Formula, Theory, Remark, "Harmonic ΔG_ads at 200 °C, 10 Pa [eV]", "Harmonic ΔG_ads at 300 °C, 10 Pa [eV]", "Harmonic ΔG_ads at 400 °C, 10 Pa [eV]"
AlCl3(ads) on Ru(0001), rev-vdW-DF2, "this method missed its lab check on binding energies; some starts fell apart, so it may be short-lived", -1.09, -0.84, -0.60